First-principles data

Pu2Pd2In [P4/mbm] / DFT (r2SCAN) (remark: not the ground state) / net magnetic moment 2.13 μB per atom
V4Pt [R-3m], (10-11) surface, 3.5 Å film / DFT-PBEsol / surface energy 2.68 J/m²
Y4SnSbS2 [P2/m] / DFT (r2SCAN) / elastic Debye temperature 319.3 K
AlB2-type TiB2 [P6/mmm], Lu substituting for Ti, 1 in 8 / r2SCAN-L / density of states within about 0.4 eV of the Fermi level 0.141 states/eV per atom
Ti3Ir2Pd [P4/mmm], neutral palladium-on-iridium antisite (Pd_Ir), 24-atom cell, chemical potentials of the pure elements / vdW-DF2 (remark: doubtful: it includes the strain energy of another functional's geometry) / formation energy 0.93 eV
ordered Cs0.5Rb1.5PdH4 [P-4] / hybrid DFT (HSE06) (remark: doubtful: it includes the strain energy of another functional's geometry) / formation energy -0.35 eV per atom
HfZrTiS6 [P3m1], P substituting for S (site 1 of 6), 1 in 24 / mTASK (remark: doubtful: the moment doesn't fit the electron count, so bands are partly filled on this k-mesh) / net spin moment of the cell 0.556 μB / largest spin moment on one atom 0.124 μB
TiV3N4 [Pm-3m] / DFT (r2SCAN) (remark: doubtful: the cell and its end members may not have kept one structure) / energy of mixing from TiN and VN in the Fm-3m structure 1.152 meV/atom
ordered W0.5Mo0.5S0.5Te1.5 [P3m1], neutral sulfur-on-tellurium antisite (S_Te) (site 6 of 6), 48-atom cell, chemical potentials of the pure elements / DFT (r2SCAN) (remark: doubtful: it includes the strain energy of another functional's geometry) / formation energy -1.18 eV
TiCoAl4, thin film exposing the (010) face, ~10 Å thick, indexed on the ordered crystal's axes, outermost Al replaced by Si / DFT-PBEsol / density of states within about 0.2 eV of the Fermi level 0.632 states/eV per atom
ordered CdSe0.25Te0.75 [Pm], neutral cadmium-on-tellurium antisite (Cd_Te) (site 4 of 6), 32-atom cell, chemical potentials of the pure elements / rMS-RPBEl (remark: doubtful: it includes the strain energy of another functional's geometry) / formation energy 2.63 eV
MnPt5P [P4/mmm], cobalt substituting for platinum (Co_Pt) (11-fold site), 1 of 20 replaced / DFT-PBEsol / density of states within about 0.4 eV of the Fermi level 0.546 states/eV per atom / spin polarisation near the Fermi level 26.16 % / net spin moment of the cell 18.13 μB / largest spin moment on one atom 3.926 μB
Ga2Ge2O7 [P21/c] / MACE-MPA-0 (machine-learned potential) / formation energy -1.87 eV per atom
Fr2SnI4 [I4/mmm], (100) face, d_slab = 9.2 Å / HISS / calculated smallest direct gap 1.947 eV
SrHN [I4mm], (110) face, d_slab = 13.2 Å / hybrid DFT (HSE06) / distance between the film's outermost nuclei 12.51 Å / shortest distance between two atoms 1.029 Å
ordered MgMnTe0.5Se1.5 [Fmm2] / CAM-B3LYP (remark: not the ground state) / net magnetic moment 1.25 μB per atom
MgAu5Bi [P4/mmm], neutral vacant gold site (Va_Au) (10-fold site), 28-atom cell, chemical potentials of the pure elements / DFT (r2SCAN) / formation energy 0.68 eV
A15 Cr3Pt / HISS / density of states within about 0.4 eV of the Fermi level 1.037 states/eV per atom
Hf2VN3 [P-3m1] / DFT-PBEsol (remark: doubtful) / volume 10.5 Å³ per atom
Ta4GaAlC2 [P-6m2], (11-20) surface, 4.6 Å film / DFT (r2SCAN) / mean distance to the nearest neighbour 2.261 Å / distance between the film's outermost nuclei 3.047 Å / shortest distance between two atoms 2.055 Å
CoNi2Au3Sn6 [C2/m], palladium substituting for nickel (Pd_Ni), Pd doping level: 16.7% / DFT (r2SCAN) / lattice constant a 12.80 Å / lattice constant b 4.134 Å / lattice constant c 8.925 Å / mean distance from the doped site to its 8 nearest neighbours 2.716 Å / change in volume per atom 1.110 %
ordered Co2WSi0.5Ge1.5 [Amm2] / r2SCAN+rVV10 / formation energy 0.27 eV per atom
CsRbHOCl [Cm], (010) face, d_slab = 8.6 Å / N12 / ionization potential 3.57 eV
Ag6Cu [R-3] / hybrid DFT (HSE06) / density of states within about 0.2 eV of the Fermi level 0.225 states/eV per atom